Calculated properties

crystal & symmetry & theory & calculated minimum direct energy gap [eV] \\
\hline
BaPbTi2O6 & Pmm2, #25 & r²SCAN & 2.65 \\